Q: What does GGA-PBEsol give for wurtzite Al0.83Sc0.17N doped with 4.17% Y on the cation sites (zero stress, single Al38Sc8Y2N48 SQS, lowest-energy unconstrained switching path found, 48 f.u. reversed) (remark: not checked against measurements)?
A: The energy barrier for polarization reversal is 71.5 meV per formula unit.

Q: What does RPBE give for O diffusion along the symmetrical [1-10] tilt boundary (Σ = 3, (112) boundary plane) in face-centred cubic Rh (remark: the same calculation in r2SCAN missed its lab check)?
A: The O_i migration barrier, [1-10] direction is 0.46 eV and the O_i migration barrier, [11-1] direction is 1.26 eV.

Task: estimate the rev-vdW-DF2 result for N atom transfer from adsorbed HCN to the Si-terminated (112) surface of tetragonal MoSi2, leaving CH* (remark: this method missed its lab check; the surface itself rearranges).
Answer: Ea from the adsorbed reactant 1.06 eV and transition-state energy relative to the gas-phase reactant -0.60 eV

Task: estimate the RPBE//rev-vdW-DF2 result for CH2CCCHCHC(ads) → CHCCCHCHC(ads) + H(ads) on IrAl(110) with mixed Al/Ir termination (remark: not checked against measurements).
Answer: reaction energy at infinite separation of the adsorbed species 0.24 eV

Task: estimate the binary-encounter-Bethe (BEB) theory on Hartree-Fock orbitals with an ωB97M-V threshold result for gaseous Co(acac)3 (name: tris(acetylacetonato)cobalt) (remark: not checked against measurements; Hartree-Fock's electronic state may differ from DFT's).
Answer: electron-impact ionization rate constant (Maxwellian EEDF, Te = 2 eV) 1.5e-15 m³/s, electron-impact ionization rate constant (Maxwellian EEDF, Te = 3 eV) 9.2e-15 m³/s, electron-impact ionization rate constant (Maxwellian EEDF, Te = 5 eV) 5.3e-14 m³/s and electron-impact ionization rate constant (Maxwellian EEDF, Te = 10 eV) 2.8e-13 m³/s

Task: estimate the harmonic transition-state theory on optB88-vdW//rev-vdW-DF2 result for the fragmentation of surface-bound Ru(cyclo[CCHCHCHCH]) into Ru and cyclo[CCHCHCHCH] adsorbates on aluminum-terminated RuAl(100) (remark: the same calculation in rev-vdW-DF2 missed its lab check on barriers; DFT didn't follow the whole path).
Answer: log10(kf/s⁻¹) at 200 °C 1.3, log10(kf/s⁻¹) at 300 °C 3.4, log10(kf/s⁻¹) at 400 °C 4.9 and log10 of the reverse rate coefficient in s⁻¹ per surface site at 300 °C, for unit coverages of the reacting species 8.7

Q: What does LDA on r²SCAN+rVV10 geometries give for a short-circuited SrRuO3/BaTiO3/SrRuO3 (001) capacitor with a tetragonal P4mm film and SrO-terminated electrodes (17 cation planes thick, ending in TiO2, cubic perovskite SrRuO3 strained to fit the film, abrupt single-domain model, with Zr in place of all the outermost cations at its top interface) (remark: not checked against measurements; a band edge is near the Fermi level in r2SCAN+rVV10, so carriers may spill into the film; such voltages were far off in lab checks, mostly with the wrong sign)?
A: The built-in bias from the top-minus-bottom electron barrier difference at zero electric displacement is 0.01 V.

Q: What does PBE0-D3(BJ)//ωB97X-D3(BJ) give for gaseous AlH2 (name: aluminium dihydride)?
A: The IP_ad is 7.22 eV.

Q: What does HSE06 on r²SCAN geometries give for an O atom (bonded to 4 Zn at 1.87 to 1.94 Å) in a-InGaZnO4 (cooling rate 270 K/ps) (melt-quench model no. 5, without defects) (remark: such values missed their lab check; a learned potential made the glass)?
A: The ¹⁷O quadrupolar coupling constant C_Q is 0.67 MHz.

Task: estimate the r²SCAN result for O vacancy near the amorphous HfO2/amorphous InGa3Zn2O8 interface (1.4 Å from interface 1 in a-InGa3Zn2O8, coordinated by 2 Ga and 1 Hf) (remark: one site in one model; shallow levels aren't counted; includes a wider rearrangement of the stack; a lower structure may be missing).
Answer: charge state stable throughout the band gap of amorphous InGa3Zn2O8 2 e

Task: estimate the LAK + Boltzmann transport with a constant relaxation time result for Heusler LiPd2Ge (after r2SCAN structural relaxation) (remark: the same calculation in r2SCAN missed its lab check on Hall coefficients for a constant mean free path; the lattice has imaginary phonons at 295 K in one or more functionals).
Answer: ordinary RH at 295 K (low-field limit, negative if electron-like) 0.349 ×10⁻¹⁰ m³/C

Q: What does LC-ωPBE-D3(BJ)/SMD//B3LYP-D4 give for In–N bond cleavage in In(OH)2(H2O)-NH2 (a cluster model of InN) by HBr in aqueous solution (3 additional explicit water molecules, 1 M preassociated etchant, incoming ligand binds to the metal first) (remark: this method missed its lab check; the change with temperature is unreliable; the metal has fewer neighbors than in many solids, so may react far more easily than its film; the metal may hold too few waters; ωB97M-V's barriers on metals are below measured ones)?
A: The log10 of the per-bond transition state theory rate in s⁻¹ at 80 °C with 1 M preformed etchant complex is 6.3.

Q: What does r²SCAN+rVV10 give for MoO2Cl2 adsorbed on a full inhibitor layer of benzaldehyde (bound by benzaldehyde → C7H5O* + ½ H2; 2.0 per nm²), less one molecule per cell, on bare Mo(110) slab (supercell area of 1.54 nm²)?
A: The closest O···Mo contact, O of the molecule to Mo of the surface is 2.12 Å, the nearest molecule-to-surface Mo-Mo distance is 2.64 Å, the height of the precursor Mo atom above the topmost heavy atom of the undisturbed layer is -0.2 Å and the net Bader charge on the adsorbed molecule is -1.85 e.

Task: estimate the PBE0-D3(BJ) result for the gas-phase reaction SiH3(NHEt) → SiH2 + EtNH2 (remark: not checked against measurements).
Answer: reaction enthalpy change, ΔH_rxn (298 K) 281.6 kJ mol⁻¹ and reaction entropy at 298 K and 1 bar 146 J/(mol K)

Task: estimate the LDA result for wurtzite GaN doped with 16.7% La on the cation sites (cell and ions relaxed to zero stress, single Ga40La8N48 SQS cell) (remark: not checked against measurements).
Answer: kt² 2.8 %

Q: What does HSE06 on r²SCAN geometries give for an In atom (neighbours O at 2.06, 2.10, 2.12, 2.16, 2.40 and 2.64 Å; nearest metal Ga at 3.18 Å; 4.85 Å from the defect) at an O vacancy (charge +1; the missing O was bonded to 1 In, 1 Ga and 1 Zn; nearest metals Ga at 1.9 Å, Zn at 2.0 Å, In at 2.9 Å, Ga at 3.1 Å and Ga at 3.2 Å) in amorphous indium gallium zinc oxide with an atomic ratio of In:Ga:Zn = 1:2:1 (remark: a learned potential made the glass; this form is never the stable one in HSE06)?
A: The Ns↑ − Ns↓ in the atom's PAW sphere is 0.002 electrons, the np↑ − np↓ within the atomic PAW sphere is 0.001 electrons and the net spin of d character in the atom's projector augmented-wave sphere is 0.001 electrons.

Task: estimate the a mean-field microkinetic model on rev-vdW-DF2 (worse than guessing on published processes) result for an AB-type thermal ALD process (A = Rh(C2H4)2Cp, B = SiH2I2) for RhSi on Si-terminated RhSi(011) in the MnP structure (lattice constants b < a < c) (doses: 10 Pa for 2 s then 100 Pa for 10 s, with 5 s purges) (remark: this model missed its lab check; the model has no sink for the precursor's carbon, so any that stays limits growth; some by-products' volatility is assumed; no growth of RhSi, with solid SiC favoured; that may be false, as this functional puts deposition too far uphill; not yet steady).
Answer: net number of Rh atoms deposited per unit area per cycle at 100 °C 0.00 atoms/nm² and net number of Si atoms deposited per unit area per cycle at 100 °C 0.00 atoms/nm²

Q: What does r²SCAN give for V_{Ga}-H_{i} in wurtzite gallium(III) nitride (charge -1, C1 but nearly Cs symmetry, local vibrational mode: the 4th highest of 4, mostly of atoms other than the defect's H, in a phonon gap)?
A: The modal KE fraction (N neighbour, 1.03 Å from defect H) is 0.69 and the mode kinetic energy fraction on the defect H is 0.05.

Task: estimate the r²SCAN+rVV10 result for the etch step (*Si)2(*SiH)GeH + H2O2(g) → (*Si)2GeH(OH) + *SiH(OH) (H2O2 breaking the Ge-Si dimer bond; Ge in place of the reacting Si atom) on Si(100)-(2×1), with one H on each dimer atom (1.18 nm² cell).
Answer: length of the Ge–O bond formed in the reaction, in the product geometry 1.83 Å and length of the Si–O bond formed in the reaction, in the product geometry 1.63 Å

Task: estimate the RPBE-D3//r²SCAN+rVV10 result for CO2 on a Si0.5Ge0.5(100) slab with Si-bound OH and Ge-bound H on each dimer, on alternating sides of the row (molecularly adsorbed at 0.82 per nm²) (remark: not checked against measurements; one random arrangement of the alloy; at best metastable, as a reacted form is lower in r2SCAN+rVV10).
Answer: electronic adsorption energy ΔE_ads, exothermic negative -0.27 eV

Task: estimate the r²SCAN+rVV10 result for a C atom (in C2H6Ga; bonded to 3 H and Ga; one of 2 alike) of the adsorbed product of the step N-H* + GaMe3 → N-GaMe2* + CH4 on NH2- and NH-covered beta-phase Si3N4(0001) (6.0 and 6.0 per nm², respectively) (coverage 0.67 × 10¹⁴ cm⁻²) (remark: the product may have lower forms).
Answer: C-H bond distance 1.09 Å, C-Ga bond distance 1.96 Å and vertical position with respect to the top non-H surface atom prior to adsorption 2.8 Å

Q: What does r²SCAN on r²SCAN+rVV10 geometries give for a free-standing (100) film of 8 cation layers cut from β (C2/m) Ga2O3 (indexed on a 12.2 × 3.0 × 5.8 Å cell, bare) (remark: not checked against measurements)?
A: The surface energy (mean of both faces) is 0.67 J/m2, the energy relative to the bulk β (C2/m) phase is 93.0 meV per cation and the size of the vacuum-level shift from one face to the other is 0.00 eV.

Q: What does DD-PBE0 on HSE06 geometries give for the point defect V_{Ga} in zinc-blende gallium(III) phosphide in F-43m, no. 216 (charge -2, spin 1/2, about C3v symmetry, nucleus: Ga with 4 P at 2.36 to 2.37 Å, 5.93 Å from the atom with the most spin, mean of 3 alike)?
A: The atomic spin population (Voronoi partitioning) is 0.007 electrons.

Q: What does r²SCAN on r²SCAN+rVV10 geometries give for a C atom (bonded to H and 2 C; one of 5 alike) of intact adsorbed aniline on amorphous HfO2 with 6.7 F per nm² (coverage 0.84 per nm²) (remark: one small patch, and a learned potential made the glass; the surface is metastable, as it has a lower form)?
A: The atoms-in-molecules (AIM) charge on C in the ground state is -0.04 e, the Q_Bader of C (final state, incl. core-hole charge) is -1.23 e, the increase in the adsorbate's Bader electron population with the core hole (an overestimate of the charge transfer) is 0.10 and the full span of initial-state C 1s XPS shifts within the set of like atoms (highest − lowest) is 0.29 eV.